Computed values

Crystal; Symmetry; Method; Result
Fe21V2B6; Fm-3m; GGA-PBE; maximum local spin moment 2.520 Bohr magnetons
NbPb2LaO6; P4/mmm; r²SCAN; mean atomic volume 16.2 Å³/atom